First-principles data

According to DFT-PBEsol, the point defect In<sub>Si</sub> in diamond cubic Si (net charge -1 e) has a distance from In to Si (the 4 nearest Si) of 2.50 Å and a stretching force constant between In and Si (the 4 nearest Si) of 7.5 eV/Å².